DFT results

- Sc3AlGeO8 (Cm): DFT (PBEsol) electron effective mass m* 0.71 m_e
- rhombohedral calcium nitride bromide (R3m, rhombohedral): GLLB-SC electron effective mass m* 0.33 m_e
- trigonal HgMn₃Se₃Te (P3m1, trigonal): r2SCAN+rVV10 (remark: not the ground state) electron effective mass m* 0.07 m_e
- rhombohedral Li₄SrAs₂ (R3̄m, rhombohedral): DFT (r2SCAN) electron effective mass m* 0.41 m_e
- rhombohedral RaSrSeTe (R3m, rhombohedral): SCAN+rVV10 electron effective mass m* 0.39 m_e
- orthorhombic KCuS (Cmcm, orthorhombic): AM05 electron effective mass m* 0.51 m_e
- monoclinic TiPt₂S₃Se₃ (Cm, monoclinic): rVV10 (remark: doubtful) electron effective mass m* 0.50 m_e
- trigonal ScCuSe₂ (P3̄m1, trigonal): DFT (r2SCAN) electron effective mass m* 0.41 m_e
- triclinic Sr₃Ca₅Ru₂N₈ (P1, triclinic): hybrid DFT (HSE06) (remark: doubtful) electron effective mass m* 1.31 m_e
- monoclinic GaBr₂I (C2/m, monoclinic): rVV10 electron effective mass m* 0.42 m_e
- tetragonal GeSn₄SeTe₄ (I4mm, tetragonal): hybrid DFT (HSE06) electron effective mass m* 0.17 m_e
- cubic BaRaCaWO₆ (F4̄3m, cubic): vdW-DF2 electron effective mass m* 0.91 m_e